Computed values

crystal & functional & remark & result \\
\hline
trigonal TiTe$_2$(0001) covered by tetragonal ZrSiSe(001) & r2SCAN+rVV10 & - & ideal work of separation (W$_{sep}$) 0.29 J/m^2; d$_{min}$ (film–substrate) 3.55 Å; contact potential difference -0.07 eV \\
interface between ZrSi and InGaP$_2$(110) & r2SCAN with HSE06 band edges & this method failed a lab check: a barrier's change between two contacts on one III–V crystal; this method failed a lab check: a barrier's change between two nitrides or other such compounds on Si or Ge & electron barrier height 0.87 eV; hole barrier height 0.86 eV \\